Calculated properties

HLE17 predicts that HfSSe$_7$Sn$_3$ (#156) has a hole effective mass m$_h$* harmonically averaged over directions of 0.360 m0.
DFT-PBEsol predicts that Cd3SbCl3 (Pm) has a hole effective mass m$_h$* harmonically averaged over directions of 0.205 m0, a G$_H$ of 5.48 GPa, a Hill-averaged Young's modulus of 14.28 GPa, a max. Γ phonon freq. (computed cell) of 241.4 cm-1, a VRH Poisson's ratio of 0.302 and a speed of sound (longitudinal, polycrystalline) of 2.198 km/s.
r2SCAN+rVV10 predicts that potassium silver titanium selenide (K$_2$Ag$_2$TiSe$_4$) (#21) has a hole effective mass m$_h$* harmonically averaged over directions of 0.695 m0.
DFT (LDA) gives O$_3$SiSn (#148) a hole effective mass m$_h$* harmonically averaged over directions of 0.494 m0.
AM05+U predicts that cadmium zinc sulfide (CdZn$_2$S$_3$) (#119) (+2.25% biaxial strain in the (001) plane, other dimensions held) has a hole effective mass m$_h$* harmonically averaged over directions of 0.379 m0.
r2SCAN+rVV10 gives magnesium yttrium bismuth oxide (Mg$_2$YBiO$_6$) (#146) (remark: doubtful) a hole effective mass m$_h$* harmonically averaged over directions of 3.643 m0.
DFT-PBEsol gives sodium gallium selenide (NaGaSe$_2$) (#140) a hole effective mass m$_h$* harmonically averaged over directions of 0.587 m0, a G$_H$ of 14.89 GPa, a Hill-averaged Young's modulus of 38.54 GPa, a C$_{11}$ of 40.94 GPa, a C$_{12}$ of 29.86 GPa and a C$_{13}$ of 10.79 GPa.
DFT-PBEsol gives As$_3$B$_2$K$_6$P (#1) a hole effective mass m$_h$* harmonically averaged over directions of 1.018 m0, a G$_H$ of 7.80 GPa, a Hill-averaged Young's modulus of 20.54 GPa, a max. Γ phonon freq. (computed cell) of 1048 cm-1, an E$_{mix}$ (ref. K$_3$BP$_2$ and K$_3$BAs$_2$, both C2/c) of 0.276 meV/atom and a VRH Poisson's ratio of 0.316.
MS0 gives GaB2P2Sb (P3m1) a hole effective mass m$_h$* harmonically averaged over directions of 0.258 m0.
MS1 gives cesium rubidium sulfide (CsRbS) (#216) (remark: doubtful) a hole effective mass m$_h$* harmonically averaged over directions of 2.679 m0.
DFT-PBEsol gives cesium lead antimonide (CsPbSb) (#160) a hole effective mass m$_h$* harmonically averaged over directions of 0.242 m0, a G$_H$ of 10.00 GPa, a Hill-averaged Young's modulus of 25.77 GPa, a C$_{11}$ of 34.00 GPa and a C$_{12}$ of 16.60 GPa.
DFT (LDA) gives C$_5$Si$_4$Ti (#44) (remark: doubtful) a hole effective mass m$_h$* harmonically averaged over directions of 0.936 m0.
DFT (r2SCAN) gives La3YB4S12 (Pm) a hole effective mass m$_h$* harmonically averaged over directions of 1.271 m0.
DFT (r2SCAN) predicts that Sc3In2N5 (Immm) has a hole effective mass m$_h$* harmonically averaged over directions of 0.459 m0, a G$_H$ of 127.3 GPa, a Hill-averaged Young's modulus of 315.5 GPa, a VRH Poisson's ratio of 0.239 and a speed of sound (longitudinal, polycrystalline) of 7.845 km/s.
r2SCAN+rVV10 predicts that AsLi$_2$O$_4$Tl (#121) has a hole effective mass m$_h$* harmonically averaged over directions of 1.088 m0.
optB88-vdW predicts that cesium sodium magnesium arsenide (CsNaMg$_2$As$_2$) (#99) has a hole effective mass m$_h$* harmonically averaged over directions of 0.600 m0.